{"formula": "Cs₂O", "sg": "R3̄m", "case": "(112̄0) surface, 6.4 Å thick layer", "xc": "DFT (PBE)", "surface energy per unit area [J/m2]": 0.16}
{"formula": "ordered Sn₀.₅Ge₀.₅Te", "sg": "C2/m", "case": "(112̄0) surface, 4.3 Å thick layer", "xc": "DFT (PBEsol)", "surface energy per unit area [J/m2]": 0.27}
{"formula": "hcp Co", "sg": "P6₃/mmc", "case": "(101̄0) surface, 12.8 Å thick layer", "xc": "DFT (PBE)", "remark": "doubtful: it includes the strain energy of another functional's geometry", "surface energy per unit area [J/m2]": 2.25, "lab value": "Co (β (HCP), P63/mmc): mean surface energy = 2.1 J/m²"}
{"formula": "Ru₂SrAs₂", "sg": "I4/mmm", "case": "(100) surface, 8.3 Å thick layer", "xc": "r²SCAN+SOC", "remark": "doubtful: it includes the strain energy of another functional's geometry", "surface energy per unit area [J/m2]": 1.50}
{"formula": "PtSn₃Te₈", "sg": "P3̄m1", "case": "(101̄0) surface, 11.1 Å thick layer", "xc": "DFT (PBEsol)", "remark": "doubtful: it includes the strain energy of another functional's geometry", "surface energy per unit area [J/m2]": 0.46}
{"formula": "ordered Zr₀.₅Ti₀.₅Si", "sg": "Pmc2₁", "case": "(010) surface, 10.2 Å thick layer", "xc": "SevenNet-0 (machine-learned potential)", "surface energy per unit area [J/m2]": 2.04}
{"formula": "Ta₂B", "sg": "Pbcn", "case": "(001) surface, 5.6 Å thick layer", "xc": "PET-OMat-S (machine-learned potential)", "surface energy per unit area [J/m2]": 2.52}
{"formula": "NbGaO₄", "sg": "I4̄m2", "case": "(100) surface, 7.6 Å thick layer", "xc": "BLYP", "remark": "doubtful: it includes the strain energy of another functional's geometry", "surface energy per unit area [J/m2]": 0.46}
{"formula": "MoSi2-type Ti2Zn", "sg": "I4/mmm", "case": "(001) surface, 5.4 Å film", "xc": "DFT (PBE)", "remark": "doubtful: it includes the strain energy of another functional's geometry", "surface energy per unit area [J/m2]": 2.45}
{"formula": "Mg2SSe", "sg": "P3m1", "case": "(11-20) surface, 12.5 Å film", "xc": "PET-OMAD-S (machine-learned potential)", "surface energy per unit area [J/m2]": 0.49}
{"formula": "Co₂Mn", "sg": "P3̄m1", "case": "(0001) surface, 17.6 Å thick layer", "xc": "DFT (r2SCAN)", "remark": "doubtful: it includes the strain energy of another functional's geometry", "surface energy per unit area [J/m2]": 2.40}
{"formula": "Zr₃C₂", "sg": "R3̄c", "case": "(0001) surface, 10.7 Å thick layer", "xc": "DFT-LDA", "remark": "doubtful: it includes the strain energy of another functional's geometry", "surface energy per unit area [J/m2]": 1.14}
{"formula": "beta-AuSe", "sg": "C2/m", "case": "(010) surface, 5.6 Å thick layer", "xc": "DFT (PBEsol)", "surface energy per unit area [J/m2]": 0.83}
{"formula": "VCoNiSi6", "sg": "I4mm", "case": "(100) surface, 3.6 Å film", "xc": "PET-OMat-S (machine-learned potential)", "surface energy per unit area [J/m2]": 1.40}
{"formula": "V₂CP MAX phase", "case": "(112̄0) surface, 7.6 Å thick layer", "xc": "PET-OMat-S (machine-learned potential)", "surface energy per unit area [J/m2]": 2.34}
{"formula": "AlB3N3P", "sg": "Cm", "case": "(010) surface, 7.0 Å film", "xc": "vdW-DF-C09", "remark": "doubtful: it includes the strain energy of another functional's geometry", "surface energy per unit area [J/m2]": 1.52}
{"formula": "InAl2Sb3", "sg": "P3m1", "case": "(11-20) surface, 4.4 Å film", "xc": "DFT-LDA", "surface energy per unit area [J/m2]": 0.54}
{"formula": "Sn₂AuPd", "sg": "P3̄m1", "case": "(112̄0) surface, 8.5 Å thick layer", "xc": "DFT (PBE)", "surface energy per unit area [J/m2]": 0.78}
{"formula": "MoP", "sg": "P6₃/mmc", "case": "(101̄0) surface, 14.0 Å thick layer", "xc": "DFT (PBE)", "surface energy per unit area [J/m2]": 1.39}
{"formula": "ordered W₀.₅Mo₀.₅Si₂", "sg": "Cmmm", "case": "(010) surface, 7.9 Å thick layer", "xc": "SevenNet-0 (machine-learned potential)", "surface energy per unit area [J/m2]": 1.23}
{"formula": "AgW₂", "sg": "P3̄m1", "case": "(112̄0) surface, 11.6 Å thick layer", "xc": "DFT (r2SCAN)", "remark": "doubtful: it includes the strain energy of another functional's geometry", "surface energy per unit area [J/m2]": 2.41}
{"formula": "SnPbSTe", "sg": "R3m", "case": "(112̄0) surface, 8.8 Å thick layer", "xc": "PET-OMAD-S (machine-learned potential)", "surface energy per unit area [J/m2]": 0.29}
{"formula": "NiPtMnFe₃", "sg": "P4mm", "case": "(110) surface, 5.4 Å thick layer", "xc": "DFT (PBEsol)", "surface energy per unit area [J/m2]": 2.83}
{"formula": "Hg₂MgSTe₂", "sg": "P3m1", "case": "(112̄0) surface, 4.5 Å thick layer", "xc": "DFT (r2SCAN)", "surface energy per unit area [J/m2]": 0.17}